Simulation summary

| Compound | Symmetry | System | Method | Remark | Result |
|---|---|---|---|---|---|
| chd adsorbed on Ru(0001) precovered with 1.9 (MeCp) per nm² | - | 1.59 nm² cell, chd: 1,3-cyclohexadiene | RPBE//rev-vdW-DF2 | the same calculation in rev-vdW-DF2 missed its lab check on clean surfaces | binding energy to the surface (negative if bound) -0.04 eV |
| (101)-oriented alpha-cristobalite SiO2 with 4.9 Q3 Si-OH surface sites per nm² | - | band of the O-H stretch of weakly hydrogen-bonded OH bonded to Si (the lower in wavenumber of 2 such; one mode per cell) at the reacting site after the step O-MoOCl3* + H → O-MoOCl2* + HCl (earlier: MoOCl4 binds at O-H and loses Cl as HCl), in-plane cell area of 1.6 nm² | PBEsol | such values missed their lab check in r2SCAN+rVV10; the product may have lower forms | vibrational frequency in the harmonic approximation 3455 1/cm |
| low-density a-InGaZnO4 (ρ = 5.24 g/cm³) | - | 13 O atoms (those within 4 Å of the defect) at an O vacancy with one H 2.1 Å away (charge -1; as H on metal; the missing O was bonded to 2 Ga and 1 Zn; the metals nearest to the vacant site are Ga at 1.4 Å, Ga at 1.4 Å, Zn at 1.9 Å, Ga at 3.8 Å and In at 3.8 Å) | r2SCAN | not checked against measurements; a learned potential made the glass; metals trap two of the electrons, and in HSE06 such forms are almost never as stable as charge +1; without the cell's charged background, about 0.2 eV higher per unit of positive charge | mean initial-state ΔEB(O 1s) relative to the same atoms with no defect -0.12 eV |
| amorphous InGaO_x (In/Ga = 3/1) | - | O atom (neighbours Ga at 1.93 Å (which has 4 O), In at 2.20 Å (5 O), In at 2.37 Å (5 O), In at 2.42 Å (6 O); 3.18 Å from the defect) at an O vacancy (charge 0; the missing O was bonded to 2 In and 2 Ga; nearest metals Ga at 1.7 Å, In at 2.3 Å, Ga at 2.4 Å, In at 2.5 Å and Ga at 3.5 Å), broadened by 1 eV, energy scale aligned to the experimental peak of ZnO | r2SCAN with half a core hole | not checked against measurements; a learned potential made the glass; the structure isn't a minimum in HSE06; it may ionize in a larger cell | O K-edge absorption intensity at the top of peak 1 of 2 (as a cross section) 1.60 Mb; σ_peak (O K-edge, 2nd of 2 peaks) 0.93 Mb |
| W2C | P-31m | vacancy-mediated migration of Zn, occupying the W lattice site, associated with a missing W atom | optB86b-vdW on r2SCAN geometries | not checked against measurements; activation energies built on it missed their lab check | migration barrier Em (∥ [001]) 2.76 eV; upper bound on the 3D migration barrier 3.27 eV; highest saddle-point energy for solute jumps, relative to the most stable solute–vacancy pair 2.42 eV |
| the reaction Ir(cod)(Cp)* → Ir(Cp)* + cod* on Ir(111) precovered with 1.2 (Cp) per nm² | - | 1.61 nm² cell, cod: 1,5-cyclooctadiene | harmonic transition-state theory on RPBE//rev-vdW-DF2 | a stray imaginary mode, so a lower structure may lie near; DFT didn't follow the whole path; may be too fast, as any rise to the separated fragments isn't counted; the reactant is unbound in this method, so this means little | 200 °C forward rate constant, log10(k/s⁻¹) -14.0; 300 °C forward rate constant, log10(k/s⁻¹) -9.1; 400 °C forward rate constant, log10(k/s⁻¹) -5.7 |
| CH3CH2I* → CH2CH2I* + H* on Cp-precovered Rh(111) (1.9 Cp/nm²) | - | in-plane cell area 1.57 nm² | RPBE//rev-vdW-DF2 | only an estimate, as no saddle converged; further bonds break past the saddle; the reactant is unbound in this method, so this means little | forward activation barrier from the adsorbed reactant 1.09 eV |
| amorphous GaZnO_x (Ga/Zn = 2/1) | - | O atom (bonded to 3 Ga; to 2 Ga without the defect; 2.96 Å from the defect) at an O vacancy holding two H (charge +2; as one H on metal and a hydroxyl; the missing O was bonded to 2 Ga and 1 Zn; nearest metals Zn at 1.7 Å, Ga at 1.8 Å, Ga at 3.1 Å, Ga at 3.3 Å and Ga at 3.3 Å) | r2SCAN | such values missed their lab check; a learned potential made the glass; includes a lasting rearrangement of the glass | ¹⁷O quadrupolar coupling constant C_Q 5.37 MHz; EFG tensor asymmetry 0.28 |
| amorphous InZnO_x (In/Zn = 5/1) | - | Zn atom (bonded to 4 O; 2.70 Å from the defect) at an O vacancy holding one H (charge -1; as H on metal; the missing O was bonded to 3 In; nearest metals In at 1.7 Å, In at 1.9 Å, In at 2.3 Å, Zn at 3.0 Å and In at 3.8 Å) | r2SCAN | not checked against measurements; a learned potential made the glass; it may ionize in a larger cell; metals trap two of the electrons, and in HSE06 such forms are almost never as stable as charge +1; without the cell's charged background, about 0.2 eV higher per unit of positive charge; with the core hole its sign may differ | initial-state ΔBE(Zn 1s) vs. the Zn mean in the defect-free film 0.12 eV; initial-state zinc 1s core-electron binding energy minus that of the same atom without the defect 0.02 eV |
| W | Im-3m | Ga on W's site at the 1/2⟨111⟩ edge dislocation, Burgers vector 1/2⟨111⟩, line along ⟨112⟩, glide plane (110), one defect per 7.7 Å of line | PBEsol | - | distance r from the core center, most stable site 0.7 Å |
| gas-phase protolysis Pt(CH3)2(NH2)Cp + NH3 → Pt(CH3)(NH2)2Cp + CH4 | - | - | ωB97X-D3(BJ) | - | Pt-N bond length in the first product (bond formed by the reaction) 2.02 Å; Pt–N Mayer bond order in the first product (new bond) 0.86; Hirshfeld charge of Pt in the first product 0.56 e; new H–C bond length in the second product 1.10 Å; MBO(H–C) for the new bond in the second product 1.00 |
| amorphous In-Zn oxide (In:Zn = 2:1) | - | In atom (bonded to 5 O; 3.31 Å from the defect) at interstitial H (charge +1; as a hydroxyl; nearest metals Zn at 2.4 Å, Zn at 2.5 Å, Zn at 2.5 Å, In at 2.8 Å and Zn at 2.9 Å) | r2SCAN | not checked against measurements; a learned potential made the glass; without the cell's charged background, about 0.2 eV higher per unit of positive charge; with the core hole its sign may differ | initial-state ΔBE(In 1s) vs. the In mean in the defect-free film -0.02 eV; initial-state indium 1s core-electron binding energy minus that of the same atom without the defect 0.01 eV |
| one K atom on free-standing monolayer 1H-MoTe2 with one Mo vacancy | - | - | r2SCAN+rVV10 | this method missed its lab check | binding energy at the most stable site, relative to the free atom (positive = bound) 2.47 eV; transition-state energy relative to the isolated atom, for passage through the sheet 0.43 eV; energy relative to bulk K at its deepest site -1.55 eV; saddle-point energy for K permeation through the sheet, relative to bulk K 1.35 eV; relative energy of the deepest site (zero: adatom on pristine sheet) -0.95 eV; energy change from an adatom on the pristine sheet to the transition state for crossing the sheet 1.94 eV |
| Ba5Ti4O13 | Fmm2 | - | LDA | this method missed its lab check | calculated E_gap 1.95 eV |
| O vacancy near the interface of HfO2/SiO2 on Si(001) (model 2) | - | 1.0 Å inside a-SiO2, from interface 3, the second interface of SiO2 with HfO2, at a 2-fold Si-coordinated site | HISS | one site in one model; a metastable level in HSE06; not converged with the cell's size; the same calculation in HSE06 missed its lab check | ε(+2/+1) − E_VBM, Si 0.41 eV |
| monoclinic HfO2 | P21/c | In on Hf's site next to S on O's site, charge +3, on the O site with 4 Hf at 2.14 to 2.25 Å, atom: Hf with 6 O at 1.97 to 2.34 Å and 1 S at 2.67 Å, 2.4 Å from the defect | PBEsol ΔSCF on r2SCAN geometries | such values missed their lab check, which had only other elements; the frozen core may make Hf's shifts 10 to 20% too large | Hf 4f core-electron binding energy shift (ΔCEBE) relative to the pristine lattice 0.37 eV |
| Mo(acac)3* ⟶ Mo(acac)2* + acac* over Mo(110) at a precoverage of 8.0 CO nm⁻² | - | 1.75 nm² cell, acac: acetylacetonate | harmonic transition-state theory on RPBE//rev-vdW-DF2 | a lower path may have been missed; may be too fast, as any rise to the separated fragments isn't counted; the reactant is unbound in this method, so this means little | 200 °C forward rate constant, log10(k/s⁻¹) 7.3; 300 °C forward rate constant, log10(k/s⁻¹) 8.5; 400 °C forward rate constant, log10(k/s⁻¹) 9.4 |
| zircon (ZrSiO4) | - | H_i-P_Si complex, charge 0, Cs symmetry, local vibrational mode: the 2nd highest of 5, a bend or wag of H across its bond to P | r2SCAN | - | proportion of the vibrational mode's kinetic energy localised on the hydrogen of the defect 0.94; modal KE fraction (O neighbour, 1.63 Å from defect P) 0.03; vibration angle of the defect's H atom with respect to the c-axis 29 ° |
| interstitially incorporated Mg in H-containing amorphous SiOCN (11% H) | - | 0 charge state, average over supercells | DD-PBE0 on r2SCAN geometries | not checked against measurements; the glass is a bond-switching model; a lower path may be missing | migration barrier over 10 Å from the lowest-energy site 2.32 eV |
| wurtzite GaN | P63mc | Mn_Ga-Li_Ga complex, charge +1, spin 1/2, about Cs symmetry, nucleus: Mn with 4 N at 1.72 to 1.83 Å, part of the defect and with the most spin | r2SCAN on HSE06 geometries | the ground state is unsure; may not be the lowest state of this charge; may be spin-contaminated | spin density integrated over the atom's Voronoi cell 1.938 electrons |
| hydroxylated α-Al2O3(0001) surface with 15.3 bridging OH groups per nm² | - | O atom (in C3H7AlO; bonded to C and Al) of the adsorbed product of the step O-H* + O-AlMe(OiPr)* → (O)2Al(OiPr)* + CH4 (earlier: AlMe2(OiPr) monomer binds at O-H and loses Me as CH4), coverage 0.73 × 10¹⁴ cm⁻² | r2SCAN+rVV10 | the product may have lower forms | z − z(top heavy atom of the adsorbate-free surface) 2.3 Å |
| otherwise clean Si(001)-2×1 | - | reaction AlCl2* → AlCl* + Cl* (decomposition of an adsorbed fragment; the group's Cl moves to a surface Si atom that is three or more bonds from its site) at neighbouring atoms of two dimers in one row (Si-AlCl2 and Si-Cl), 2.36 nm² cell | rev-vdW-DF2//r2SCAN+rVV10 | not checked against measurements; the surface rearranged as it relaxed | ΔE 0.15 eV; reaction energy (to the product, at the best site found) -0.09 eV |
| interstitial H near the interface of SiO2 on Si(001) (model 3) | - | 1.3 Å into the amorphous SiO2 from interface 1, bonded to 1 Si at charge +1, bonded to 1 Si at charge -1 | HISS | one site in one model; shallow levels aren't counted | stable charge state throughout the Si band gap 1 e |
| an O vacancy with added H near the interface of Si4O5N2 on Si(001) | - | 4.7 Å into the amorphous Si4O5N2 from interface 1 | HISS | one site in one model; not checked against measurements | hydrogen binding energy (positive when bound, relative to the free atom) for a charge-conserving reaction at q = 0 3.33 eV; hydrogen binding energy referenced to the free atom for a Fermi level at the silicon conduction band edge (positive when bound) 3.33 eV |
| RuAl | Pm-3m | Br bound to the Al vacancy | r2SCAN+rVV10 on rescaled r2SCAN geometries | not checked against measurements; the small cell strains the interstitial, raising its energy; the lone vacancy reconstructs, with one Ru atom moved from its own site to a site of Al | log10 of the vacancy-to-host-atom ratio at which half of the bromine is trapped at 100 °C -90.5; log10 of the vacancy-to-host-atom ratio at which half of the bromine is trapped at 400 °C -50.0; log10 of the vacancy-to-host-atom ratio at which half of the bromine is trapped at 800 °C -31.2 |
| N on O's site near the interface of SiO2 on Si3N4 | - | 1.4 Å into the amorphous SiO2 from interface 2, at a site bonded to 2 Si | HSE06 | one site in one model; this method missed its lab check | energy of the vertical 0 → -1 charge transition level measured from the valence band edge of amorphous Si3N4 2.46 eV; lattice relaxation energy following the vertical 0 → -1 transition 1.23 eV; energy of the vertical -1 → 0 charge transition level measured from the valence band edge of amorphous Si3N4 0.15 eV; lattice relaxation energy following the vertical -1 → 0 transition 1.08 eV; ΔQ (0/-1) 2.3 amu^½ Å |
| oxygen vacancy near the GeO2/Ge(111) interface | - | distance to interface 1 = 0.6 Å, in a-GeO2, Ge coordination number 2 | HSE06 | one site in one model | net spin moment of the cell at charge +2 0.00 μ_B; nearest Ge–Ge spacing across the vacancy for q = +2 5.06 Å |
| 4H-SiC (P63mc) with O on 2.78% of the Si sites (1.3×10²¹ cm⁻³) | - | periodic array of neutral dopants, site beside 4 C (hexagonal), at the undoped r2SCAN lattice, site symmetry m, no spin-orbit coupling | HSE06 on r2SCAN geometries | not checked against measurements; another form is close in energy, and other methods may prefer it | energy shift upon doping of the lowest majority-spin level of the split conduction band minimum 0.090 eV; fraction of the majority-spin conduction-band-edge spectral weight in the lowest of its split levels 61 %; shift ΔE of the second-lowest CBM-derived majority-spin level upon doping 0.346 eV; majority-spin weight of the second-lowest level split from the CBM 33 % |
| amorphous AlOF | - | ligand transfer F* + SiCl(CH3)3 → Cl* + SiF(CH3)3, which hands Cl to a top Al atom (originally bonded to 4 F and 2 O), 1.39 nm² cell | r2SCAN+rVV10 | one site of one small amorphous model; the starting site has a lower form | new Cl–Al bond length in the product 2.60 Å |
| isolated neutral Lu–Lu atom pair | - | lowest electronic state found, classical scattering, repulsive part of the potential, vs. center-of-mass energy | scalar-relativistic CCSD(T) | not checked against measurements | cross section for momentum transfer at an energy of 100 eV 5.08 Å² |
| aqueous In(OH)2(H2O)-OGa(OH)2(H2O) | - | before any attack on the bond shown by the dash | ωB97M-V/SMD//B3LYP-D4 | - | In–O(leaving group) Wiberg bond index 0.37; IAO-derived charge of the indium center 1.69 e; q_IAO(leaving O) -0.87 e; HOMO energy -10.788 eV; energy of the lowest unoccupied molecular orbital (which may be diffuse) -0.016 eV |
| Si2Cl6 adsorbate on the clean (111) surface of aluminum | - | intact molecule, surface coverage 0.91 nm^-2 | r2SCAN+rVV10 | partly dissociated, with a bond stretched by over 18%; at best metastable, as a reacted form is lower in r2SCAN+rVV10 | length of the shortest adsorbate-to-surface Si-Al bond 2.49 Å; length of the shortest adsorbate-to-surface Cl-Al bond 2.32 Å; largest Si-Cl bond length change upon adsorption 0.512 Å; largest Δr(Si–Si) upon adsorption 0.066 Å |